[DFT-PBE] ordered W0.5Mo0.5Co3 [P-6m2], +0.8% biaxial strain in the (11-20) plane: magnetic moment per atom = 0.23 μ_B/atom